InGa3Sb4 (R3m), (11-20) surface, 4.5 Å slab by DFT-LDA → calculated smallest valence-to-conduction band gap at the same k-point 1.343 eV; vs experimental value: bulk Ga0.75In0.25Sb (alloy, F-43m): band gap 0.5 eV (polycrystal, 300 K, electrical and optical)
LiNbO3-type ZnGeO3 (R3c), (11-20) surface, 7.6 Å film by DFT (PBE) → surface energy per unit area 0.9 J m-2